Simulation summary

r2SCAN predicts that AlGaNbTi in Pmmm has an electronic DOS in a window of about ±0.4 eV centered on the Fermi energy of 0.518 states/eV per atom.